Compound; System; Functional; Core-level Rh 3d5/2 binding energy (from the Fermi level, calibrated to one measured line) [eV]; Core-level Rh 3d5/2 binding-energy shift (relative to the substrate's own line) [eV]
adsorbate-free Rh(111); "surface Rh atom (bonded to 9 Rh, and to N of the adsorbate; 0.2 Å above the adsorbate-free surface's top heavy atom) beside intact adsorbed N2, adsorption density 1.01 nm⁻²"; RPBE ΔSCF on r²SCAN+rVV10 geometries; 307.37; 0.15